Simulation summary

| formula | symmetry | theory | result | expt. |
|---|---|---|---|---|
| orthorhombic Zn2MnN3 | Cmc21 | r2SCAN meta-GGA | bulk modulus 173 GPa | - |
| SrCu2Zn10 | Fmmm | r2SCAN meta-GGA | volume 15.4 Å³/atom | - |
| GaCrTeO6 | P42nm | r2SCAN+U | electrons per atom (filled shells, Ga 4s) 0.5; band centre from the valence band top (filled shells, Ga 4s) -6.94 eV; electrons per atom (filled shells, Ga 4p) 0.7; band centre from the valence band top (filled shells, Ga 4p) -4.97 eV; electrons per atom (filled shells, Cr 3d) 4.0; band centre from the valence band top (filled shells, Cr 3d) -2.15 eV | - |
| monoclinic K3VO2S2 | P21/c | r2SCAN meta-GGA | gap slope with pressure 8.8 meV/GPa; theoretical gap slope with log volume -0.19 eV; theoretical least direct gap slope with log volume -0.19 eV; hydrostatic bulk modulus 21.7 GPa | - |
| rhombohedral NbBe3 | R-3m | r2SCAN meta-GGA | shear modulus 136 GPa; Young's modulus 317 GPa; Poisson ratio 0.17; density 4.74 g/cm³; hydrostatic bulk modulus 159 GPa; universal anisotropy index 0.05 | density 4.726 g/cm³ (X-ray density) |
| monoclinic Rh4Zn5Ge | C2/m | r2SCAN meta-GGA | width of hyperbolic range 0.00 eV; mean interband ε2 from 800 to 2500 nm 30 | - |
| monoclinic AcH2F6 | C2/m | r2SCAN meta-GGA | electrons per atom (filled shells, Ac 6d) 0.8; band centre from the valence band top (filled shells, Ac 6d) -1.98 eV; electrons per atom (filled shells, Ac 5f) 0.3; band centre from the valence band top (filled shells, Ac 5f) -1.49 eV; electrons per atom (filled shells, H 1s) 0.3; band centre from the valence band top (filled shells, H 1s) -5.09 eV | - |
| RbPuGeS3 | P21/m | r2SCAN+rVV10 | sizes of spin moments (with spin-orbit coupling, Pu) 4.51 μB; net spin moment (with spin-orbit coupling) 4.84 μB per formula unit | - |
| tetragonal Zn7Al | I4/mmm | r2SCAN meta-GGA | nearest neighbours (Zn–Zn) 2.72 Å; nearest neighbours (Zn–Al) 2.74 Å | - |
| orthorhombic La3SiN4F | Pnma | r2SCAN meta-GGA | bulk modulus 136 GPa | - |
| orthorhombic ScTaCo2Bi2 | Pmn21 | HSE06 hybrid DFT | theoretical least direct gap 1.08 eV; theoretical band gap with spin-orbit coupling 1.01 eV; theoretical least direct gap with spin-orbit coupling 1.06 eV | - |
| La4CuZnRh2O12 | P-1 | HSE06 hybrid DFT | theoretical least direct gap 1.01 eV | - |